Task: estimate the transition-state theory on r2SCAN+rVV10 result for the reaction Ru(EtCp)(dmpd) → C14H19Ru* + H* (by C-H scission; Ru(EtCp)(dmpd) = (2,4-dimethylpentadienyl)(ethylcyclopentadienyl)ruthenium) at a full inhibitor layer of ethanol (bound by EtOH → C2H5O* + ½ H2; 5.7 per nm²), less one molecule per cell, on bare ruthenium(0001) (1.57 nm² cell, gas at 10 Pa) (remark: not checked against measurements; the inhibitors move aside, over an unknown barrier; with estimated vibrations).
Answer: Arrhenius activation energy of the surface reaction starting from the adsorbed state at 250 °C 1.11 eV, log10 of the forward prefactor in s⁻¹ at 250 °C, with the adsorbed state as the initial state 14.0, common logarithm of the forward reaction rate coefficient (per second, from the adsorbed state) at 250 °C 3.3, log10 of the backward rate constant (s⁻¹) at 250 °C 4.5 and log10 of the reaction probability at 250 °C -10.4

Q: What does transition-state theory on ωB97M-V//r2SCAN+rVV10 give for the reaction F* + Hf(NMe2)4 → NMe2* + HfF(NMe2)3 (Hf(NMe2)4 = tetrakis(dimethylamido)hafnium) on amorphous HfO2 with 6.7 F per nm² (1.19 nm² cell, gas at 10 Pa) (remark: r2SCAN+rVV10 missed its lab check on sticking probabilities; crowded by its periodic images; one patch of a glass that a learned potential made; the slab has a lower form)?
A: The Arrhenius activation energy of the surface reaction starting from the adsorbed state at 250 °C is 0.52 eV, the common logarithm of the forward reaction rate coefficient (per second, from the adsorbed state) at 250 °C is 7.4, the log10 of the backward rate constant (s⁻¹) at 250 °C is 10.3 and the log10(forward TOF / s⁻¹) at 250 °C, without the back reaction is 4.1.

Q: What does transition-state theory on rev-vdW-DF2//r2SCAN+rVV10 give for the reaction C7H18NSi* + H2O → SiMe3(NEt2) + OH* at a full inhibitor layer of (diethylamino)trimethylsilane (bound by SiMe3(NEt2) → SiC7H18N* + ½ H2; 2.0 per nm²) on bare tungsten(110) (1.48 nm² cell, gas at 10 Pa) (remark: r2SCAN+rVV10 missed its lab check on layers' densities and losses)?
A: The Arrhenius activation energy of the surface reaction starting from the adsorbed state at 250 °C is 0.95 eV, the common logarithm of the forward reaction rate coefficient (per second, from the adsorbed state) at 250 °C is 3.9, the log10 of the backward rate constant (s⁻¹) at 250 °C is -4.4, the Ea,des of the gaseous product at 250 °C (Arrhenius) is 0.66 eV, the log10 of the desorption rate constant of the gaseous product in s⁻¹ at 250 °C is 11.7 and the log10 of the reaction probability at 250 °C is -10.6.

Task: estimate the transition-state theory on rev-vdW-DF2//r2SCAN+rVV10 result for the reaction CoCp(CO)2 → Co(C5H5)(CO)* + CO* (CoCp(CO)2 = dicarbonyl(cyclopentadienyl)cobalt) at a full inhibitor layer of acetylacetone (enol) (bound by Hacac → C5H7O2* + ½ H2; 2.7 per nm²), less one molecule per cell, on bare copper(111) (1.48 nm² cell, gas at 10 Pa) (remark: not checked against measurements; an unconfirmed saddle; the inhibitors move aside, over an unknown barrier; with estimated vibrations).
Answer: Arrhenius activation energy of the surface reaction starting from the adsorbed state at 250 °C 0.30 eV, common logarithm of the forward reaction rate coefficient (per second, from the adsorbed state) at 250 °C 10.2, log10 of the backward rate constant (s⁻¹) at 250 °C 9.6 and log10(forward TOF / s⁻¹) at 250 °C, without the back reaction 4.2